First-principles data

orthorhombic AgInPdPt (Pmmm) by optPBE-vdW (remark: doubtful) → avg. Fermi velocity vF 5.481 10⁵ m/s
trigonal CdI₆Pb₂ (P3̄1m) by r2SCAN+rVV10 → volume 41 A^3/atom
hexagonal C₂In₄SeSn (P6̄m2) by PBEsol → volume 19 A^3/atom
tetragonal Hf₅N₈Sc₂Zr (I4/mmm) by rSCAN → density of states N(E) averaged over approximately EF ± 0.4 eV 0.277 states/eV per atom